At the DFT (r2SCAN) level, P substituting for C in Ti2C in I41/amd (1 in 8) shows an a-axis length of 6.151 Å, a lattice constant c of 8.797 Å, a doped-site bond distance d_avg, averaged over the 6 nearest neighbours of 2.322 Å and a relative change in volume per atom of 3.899 %.
According to DFT (r2SCAN), an indium-for-mercury substitution in wurtzite-stannite Cu2HgSiS4 (sublattice concentration 1/4) has an a-axis length of 7.733 Å, a unit-cell edge length b of 6.410 Å, a lattice constant c of 6.256 Å, a doped-site bond distance d_avg, averaged over the 4 nearest neighbours of 2.648 Å and a relative change in volume per atom of 0.938 %.
At the DFT (r2SCAN) level, a phosphorus-for-antimony substitution (next to 3 Ga and 1 In) in monoclinic indium gallium antimonide (InGa5Sb6) in P2, monoclinic (sublattice concentration 1/12) shows an a-axis length of 6.154 Å, a unit-cell edge length b of 6.158 Å, a lattice constant c of 9.689 Å, a doped-site bond distance d_avg, averaged over the 4 nearest neighbours of 2.480 Å and a relative change in volume per atom of -2.746 %.
At the DFT (r2SCAN) level, tetragonal Ti-Al compound Ti4Al5 in I4/mmm, tetragonal shows an a-axis length of 8.680 Å, a lattice constant c of 3.834 Å, a crystallographic density Dx of 3.753 g/cm3, an average nearest-neighbour interatomic distance of 2.756 Å and a shortest interatomic distance of 2.750 Å.
According to DFT (r2SCAN), a nitrogen-for-oxygen substitution (site 2 of 3) in kagome-staircase Ni3V2O8 (sublattice concentration 1/16) has an a-axis length of 5.858 Å, a unit-cell edge length b of 11.34 Å, a lattice constant c of 8.196 Å, a mean dopant–nearest-neighbour distance of 1.766 Å and a relative change in volume per atom of -0.634 %.
At the DFT (r2SCAN) level, an antimony-for-lead substitution (next to 6 Te) in trigonal Pb2SnSTe2 in P3m1, trigonal (sublattice concentration 1/8) shows an a-axis length of 4.463 Å, a lattice constant c of 10.85 Å, a doped-site bond distance d_avg, averaged over the 6 nearest neighbours of 3.189 Å and a relative change in volume per atom of 0.274 %.
At the hybrid DFT (HSE06) level, a tellurium-for-molybdenum substitution in monoclinic strontium molybdenum oxide (SrMoO4) in C2/c, monoclinic (sublattice concentration 1/4) shows an a-axis length of 5.441 Å, a lattice constant c of 12.03 Å, a doped-site bond distance d_avg, averaged over the 4 nearest neighbours of 1.812 Å and a relative change in volume per atom of 0.263 %.
According to DFT (r2SCAN), tetragonal Ni-Ag-In compound NiAgIn4 in P4/mmm, tetragonal has an a-axis length of 4.422 Å and a lattice constant c of 6.632 Å.
At the DFT (r2SCAN) level, Be3Zn4Te7 in R3m shows an a-axis length of 4.188 Å and a lattice constant c of 72.03 Å.
At the DFT (r2SCAN) level, orthorhombic zinc gallium oxide (ZnGa2O4) in Imma, orthorhombic shows an a-axis length of 5.811 Å, a unit-cell edge length b of 5.934 Å and a lattice constant c of 8.329 Å.
According to DFT (r2SCAN), an arsenic-for-phosphorus substitution (8-fold site) in orthorhombic strontium mercury phosphide (Sr2HgP2) in Cmc2_1, orthorhombic (sublattice concentration 1/12) has an a-axis length of 4.348 Å, a unit-cell edge length b of 16.63 Å, a lattice constant c of 7.517 Å, a doped-site bond distance d_avg, averaged over the 8 nearest neighbours of 3.107 Å and a relative change in volume per atom of 0.593 %.
At the DFT (r2SCAN) level, a bismuth-for-magnesium substitution in orthorhombic Mg2InSbN4 in Pmn2_1, orthorhombic (sublattice concentration 1/8) shows an a-axis length of 6.921 Å, a unit-cell edge length b of 6.039 Å, a lattice constant c of 5.561 Å, a doped-site bond distance d_avg, averaged over the 4 nearest neighbours of 2.354 Å and a relative change in volume per atom of 4.337 %.